| formula | space group | system | method | remark | result |
|---|---|---|---|---|---|
| hafnium diantimonide | Pnnm | DFT-r2SCAN optimised structure, c_0 < a_0 < b_0 | r2SCAN+SOC + Boltzmann transport with a constant mean free path | the same calculation in r2SCAN missed its lab check; the mean Hall coefficient's sign depends on the scattering that is assumed; so anisotropic that a polycrystal's value can lie far from the mean | ordinary low-field Hall coefficient R_H for B ∥ a at 295 K (negative for electrons) 43.3 ×10⁻¹⁰ m³/C; ordinary low-field Hall coefficient R_H for B ∥ b at 295 K (negative for electrons) 20.0 ×10⁻¹⁰ m³/C; normal Hall coefficient at 295 K in a weak magnetic field parallel to c (negative for n-type conduction) -27.9 ×10⁻¹⁰ m³/C; low-field ordinary Hall constant at 295 K, averaged over field directions (positive if hole-like) 11.8 ×10⁻¹⁰ m³/C |
| a single Ta adatom on Ti(0001) | - | - | transition-state theory on r2SCAN+rVV10 with PBEsol's prefactor | this method missed its lab check on barriers; the saddle is unconfirmed; only a scale, as the barrier is under 3 kT | hopping rate per path in the easiest direction at 25 °C 5.1e+11 s⁻¹; hopping rate per path in the easiest direction at 100 °C 6.1e+11 s⁻¹; hopping rate per path in the easiest direction at 250 °C 7.6e+11 s⁻¹; hopping rate per path in the easiest direction at 400 °C 8.5e+11 s⁻¹ |